First-principles data

At the r2SCAN+rVV10 level, Se on Br's site in CuBeBr3 (P2221) shows a room-temperature width of the acceptor's emission band of 0.22 eV.
According to DFT (r2SCAN), a (210) slab of pyrite CuS2 has a surface energy of 0.5 J/m2.
According to our DFT code (r2SCAN), Cd-doped (10^19 cm⁻³) GaSb alloyed with 10% AlSb and grown at 525 °C with an anion share of 0.45 has a log10 of the holes per cm³ of 19.00 and a supersaturation of -0.343 eV.
According to VASP (r2SCAN) with the Fermi model, 20 nm of Si with 1×10²¹ cm⁻³ As on 1×10¹⁸ cm⁻³ B, after 0.02 s at 1250 °C has a drive-in of 10.2 nm, a sheet resistance of 266 Ω/sq, a slope at the junction of 1.31 nm/decade and an active dopant at the surface of 19.3 10¹⁹ cm⁻³.
At the DFT (r2SCAN) level, CaPaGe3 (Immm) shows a formation energy of -0.6 eV/atom.
According to DFT (r2SCAN), YIn(PO4)2 (I-4m2) has a magnetic moment of 0.0 μB/atom.
According to r2SCAN+rVV10, KTh4Ni4 (Pmmn) (no spin) has a formation energy of -0.3 eV/atom.
At the VASP (PBEsol with hybrid band edges) level, Ge, doped with 10^20.12 cm⁻³ Ga, grown at 825 °C (remark: in holes, at the solubility limit) shows a log10 of the doping limit per cm³ of 20.61.
At the DFT (r2SCAN) level, SmNiBi2 (P4/nmm) shows a density of 8.60 g/cm³, an energy above competing phases of 278 meV/atom and a states at Fermi level of 0.39 per eV per atom.
At the HSE (25% exact exchange in Si, 33% in Ge) defect energies with mass action level, 1000 °C-grown Si with 10^19.47/cm³ Ga doping shows a log10 of the holes per cm³ of 19.47, a log10 of the compensating charge per cm³ of 12.33 and a supersaturation of -0.120 eV.
According to VASP (PBE), the TiC/2.8 nm HfO2/0.6 nm SiO2 gate stack (cap plane: 3 Ta, O-plane vacancies: 3, contact-plane vacancies: 4) has a threshold voltage of 0.502 V, a log10 of the gate leakage of -9.14 A/cm², a channel charge of 2.49 10¹²/cm² and an effective work function of 4.72 eV.
At the RPBE level, Cu(111) at +1% strain, 300 °C, 3000 Pa (remark: counted from water less hydrogen) shows an energy of adsorbed O of 0.99 eV.